First-principles data

InGaN2 in R3m was studied in PBEsol (remark: without LO-TO splitting), where its top zone-centre optical mode equals 648 1/cm.